Calculated properties

[PET-OMat-S (machine-learned potential)] Li2MgSnGe2 (space group R3m): formation enthalpy = -0.24 eV/atom
[PBE+D3] AgInO2 (space group P4mm) (remark: doubtful: it includes the strain energy of another functional's geometry): formation enthalpy = -0.56 eV/atom